compound  space group  theory  hole effective mass mh* harmonically averaged over directions [m0]
Ag2HgSiTe4  I-42m  TASK  0.179